Simulation summary

compound, space group, system, method, result
monoclinic Ba3Zn3Ga, C2/m, -, r2SCAN meta-GGA, dNN(Zn–Ga) 2.62 angstrom; nearest-neighbour spacing d(Zn–Zn) 2.71 angstrom; dNN(Ba–Zn) 3.34 angstrom
monoclinic Ti4Cr2Ga3C3, C2/c, -, r2SCAN meta-GGA, Drude plasma energy ħΩ_p 1.73 eV; root-mean-square Fermi velocity 1.98 ×10⁵ m/s; ρλ 35.4 ×10⁻¹⁶ Ω m²; smallest intraband plasma frequency 1.23 eV; maximum Drude plasma frequency 1.97 eV; resistivity–mean free path product along the best axis 28.8 ×10⁻¹⁶ Ω m²
Sc4MgRuGa2, R-3m, 99Ru Mössbauer spectrum, r2SCAN meta-GGA, isomer shift at Ru nuclei with respect to a metallic Ru absorber 0.16 mm/s; Ru quadrupole coupling constant 0.49 mm/s; Ru-site Vzz 6.37 ×10²¹ V/m²; ruthenium electric field gradient (EFG) asymmetry parameter 0.00
rhombohedral ordered Sn0.8Ge0.2Te, R-3m, -, HSE06 hybrid DFT, calculated bandgap energy 0.2 eV
rhombohedral LaCoNi2, R3m, -, r2SCAN meta-GGA, μ_La -0.10 μ_B; μ_Co 1.72 μ_B
monoclinic Mn3CoB4, Pm, -, r2SCAN meta-GGA, single-crystal elastic constant C46 -3.1 GPa
rhombohedral Tl2ScNb6Cl18, R-3, -, r2SCAN meta-GGA, Tl-site Vzz -2.67 ×10²¹ V/m²; thallium electric field gradient (EFG) asymmetry parameter 0.00; Sc-site Vzz -0.23 ×10²¹ V/m²; scandium electric field gradient (EFG) asymmetry parameter 0.00; Sc NQCC (absolute value) 1.20 MHz; highest nuclear quadrupole resonance frequency of scandium 0.257 MHz
orthorhombic Cs3PtO2, Pnnm, -, r2SCAN+rVV10, first-order pressure coefficient of the electronic gap -17.8 meV/GPa; calculated derivative of the band gap with respect to ln V 0.47 eV; calculated slope of the minimum direct gap vs. ln(V/V0) 0.29 eV; slope of ln(magnetic moment) vs. ln(volume) 0.17; bulk modulus 26.3 GPa
tetragonal Y4Sn2Sb, I-42d, -, r2SCAN meta-GGA, per-atom electron population of the occupied Y(4d) states 2.0; centroid of the occupied Y 4d PDOS (EF = 0) -2.20 eV; per-atom electron population of the occupied Sn(5s) states 1.4; centroid of the occupied Sn 5s PDOS (EF = 0) -7.54 eV; per-atom electron population of the occupied Sn(5p) states 3.2; centroid of the occupied Sn 5p PDOS (EF = 0) -2.06 eV
trigonal Cs3Cu2MnCl9, P-3m1, -, r2SCAN+U+rVV10, per-atom electron population of the occupied Cs(5p) states 6.0; centroid of the occupied Cs 5p PDOS (EF = 0) -6.30 eV; per-atom electron population of the occupied Cu(3d) states 9.5; centroid of the occupied Cu 3d PDOS (EF = 0) -2.80 eV; per-atom electron population of the occupied Mn(3d) states 5.1; centroid of the occupied Mn 3d PDOS (EF = 0) -3.53 eV
hexagonal Ti2TlC, P6_3/mmc, -, r2SCAN meta-GGA, C_abs/V of a small sphere in water (400–700 nm) 14 μm²/μm³; C_abs/V of a small sphere in water (700–1350 nm) 4.6 μm²/μm³
cubic SrCaAgSn, F-43m, -, r2SCAN meta-GGA, bare intraband plasma frequency ħω_p 3.79 eV; first (lowest) plasmon energy 10.94 eV; interband absorption onset energy 0.34 eV; plasmonic figure of merit −ε′/ε″ at 633 nm 0.15; solar-weighted absorptance of an optically thick sample 48 %; visible transmittance T_vis at a film thickness of 10 nm 32 %
tetragonal ordered Rb0.5K0.5Cu2P, I-4m2, -, r2SCAN+rVV10, electron effective mass m* 0.24 mₑ
trigonal YPd2AgGa2, P-3m1, -, r2SCAN meta-GGA, bare intraband plasma frequency ħω_p 6.10 eV; lowest principal unscreened plasma frequency 5.39 eV; first (lowest) plasmon energy 2.66 eV; optical transparency window width ΔE above the plasmon 0.00 eV; plasmonic figure of merit −ε′/ε″ at 633 nm 1.2; solar-weighted absorptance of an optically thick sample 29 %
triclinic C10H9F2N3O, P-1, -, r2SCAN+rVV10 shifted to the HSE06 gap, static index of refraction (electronic only) 1.72; optical permittivity ε_opt 2.95; refractive index at a wavelength of 589 nm 1.76; birefringence Δn at long wavelengths 0.391; birefringence value (Δn) at λ = 589 nm 0.447; Abbe number (νd) 24
monoclinic C8H4Cl2CuN2S4, C2/m, -, r2SCAN+rVV10, product of resistivity and electron mean free path along the least favourable axis 525 ×10⁻¹⁶ Ω m²; spin polarization of the current -71 %
RbPbRhF6, Imma, -, r2SCAN meta-GGA, electron density-of-states effective mass 8.6 mₑ; effective density of states in the conduction band at 300 K 6.4e+20 cm^-3; splitting between the lowest and second-lowest conduction bands 1.07 eV; effective mass of holes 2.4 mₑ; valence band DOS mass 2.2 mₑ; Nv at 300 K 8.3e+19 cm^-3
monoclinic BaAgZnF6, C2, -, r2SCAN meta-GGA, Nv at 300 K 6.6e+20 cm^-3; energy separation to the next valence band of the same spin 0.67 eV; energy separation between the spin-up and spin-down valence-band maxima 0.20 eV
hexagonal SrZn6Al4, P-6m2, -, r2SCAN meta-GGA, spectral width of the hyperbolic regime 0.00 eV; average interband contribution to Im(ε) in the 800–2500 nm range 81
orthorhombic Sr2PtAgSn2, Pmc2_1, -, r2SCAN meta-GGA, calculated SOC-corrected band gap 0.00 eV
orthorhombic LaPd5Sn2, Immm, -, r2SCAN meta-GGA, dNN(Pd–Sn) 2.60 angstrom; dNN(La–Pd) 3.30 angstrom
hexagonal BaZn(BO3)F, P-6, -, r2SCAN meta-GGA, Ba-site Vzz -16.6 ×10²¹ V/m²; barium electric field gradient (EFG) asymmetry parameter 0.00; Ba NQCC (absolute value) 94.7 MHz; highest nuclear quadrupole resonance frequency of barium 47.3 MHz; Zn-site Vzz 7.17 ×10²¹ V/m²; zinc electric field gradient (EFG) asymmetry parameter 0.00
monoclinic Ba2UNpS6, P2_1/c, -, r2SCAN+rVV10, mean Bader charge on barium atoms 1.52 e; mean Bader charge on uranium atoms 2.17 e; mean Bader charge on neptunium atoms 1.92 e; mean Bader charge on sulfur atoms -1.19 e
EuRh3B2, P6/mmm, -, r2SCAN meta-GGA, product of resistivity and electron mean free path along the least favourable axis 30.5 ×10⁻¹⁶ Ω m²; spin polarization of the current -34 %